Ru (ruthenium metal) (space group No. 225), substitutional P on the Ru site at the (111) intrinsic stacking fault by r²SCAN (VASP) (remark: this method missed its lab check; the reference site may not be converged) => change in fault energy per 1% of sites, estimated for a dilute random solid solution 26.3 mJ/m²